Calculated properties

| crystal | system | theory | remark | ΔE_seg, most stable site, referenced to the like site in bulk TiSi₂ (negative for binding) [eV] |
|---|---|---|---|---|
| S in place of Ti at the (113) twin boundary in C54-phase TiSi₂ | 1.4 nm⁻² solute, setting a < b < c | DFT (PBEsol) | not checked against measurements | -2.24 |